Simulation summary

## Cd1 Mg2 O3 (Cc)
r2SCAN meta-GGA results
vibrational free energy (50 K): 66 meV/atom
vibrational free energy (100 K): 64 meV/atom
vibrational free energy (200 K): 55 meV/atom
vibrational free energy (298 K): 39 meV/atom
vibrational free energy (600 K): -46 meV/atom
vibrational free energy (1000 K): -216 meV/atom

## wurtz-stannite Cu2HgSiSe4
r2SCAN meta-GGA results
rms displacement along one axis (Si, 0 K): 4.9 pm
rms displacement along one axis (Si, 300 K): 9.4 pm
rms displacement along one axis (Cu, 0 K): 5.4 pm
rms displacement along one axis (Cu, 300 K): 13.6 pm
rms displacement along one axis (Se, 0 K): 4.3 pm
rms displacement along one axis (Se, 300 K): 10.5 pm

## C5A3 (Ca5Al6O14)
r2SCAN meta-GGA results
rms displacement along one axis at 298 K (Ca): 0.090 Å
rms displacement along one axis at 298 K (Al): 0.069 Å
rms displacement along one axis at 298 K (O): 0.088 Å

## Co(VO)2(PO4)2·4H2O (P-1)
r2SCAN+U results
mean phonon frequency (Co): 199 cm-1
mean phonon frequency (V): 361 cm-1
mean phonon frequency (H): 1701 cm-1
mean phonon frequency (P): 637 cm-1
mean phonon frequency (O): 477 cm-1